Q: What does DFT (PBE) give for the (100) surface of Ga5PAs2Sb2 in Imm2 (6.3 Å film)?
A: The calculated smallest direct gap is 0.561 eV.

Q: What does DFT (PBE) give for Cd4Hg2Se5S in P3m1, #156?
A: The excess enthalpy over a mechanical mixture of P3m1 Cd2HgS3 and P3m1 Cd2HgSe3 is 0.180 meV per atom.